With r2SCAN+rVV10, we obtain for the etch step (*Ge)2(*GeH)Ge(OCH3) + HCl(g) → (*Ge)2GeCl(OCH3) + *GeH2 (HCl breaking the Ge-Ge dimer bond) on Ge(100)(2×1) with two H atoms per dimer (one on each Ge) (cell area 1.28 nm²) a length of the new Ge-Cl bond in the product of 2.20 Å and a length of the new Ge-H bond in the product of 1.52 Å.